{"formula": "I6 Mg1 Mn2", "sg": "C2/m", "xc": "r2SCAN+U+rVV10", "average volume of magnesium atoms by Bader partitioning [Å^3]": 6.5, "average volume of manganese atoms by Bader partitioning [Å^3]": 13.6, "average volume of iodine atoms by Bader partitioning [Å^3]": 45.5}
{"formula": "Tl2Ag2Se3S", "sg": "C2", "xc": "r2SCAN+rVV10", "DOS at the Fermi level (SOC included) [per eV per atom]": 0.004}
{"formula": "Mg4 Rh4 Y3", "sg": "Immm", "xc": "r2SCAN meta-GGA", "imaginary part of the dielectric constant due to interband transitions at 3 eV": 11, "imaginary part of the dielectric constant due to interband transitions at 5 eV": 4.9}
{"formula": "Ag1 Cu1 Y2", "sg": "Amm2", "xc": "r2SCAN meta-GGA", "imaginary part of the dielectric constant due to interband transitions at 3 eV": 5.7, "imaginary part of the dielectric constant due to interband transitions at 5 eV": 3.5}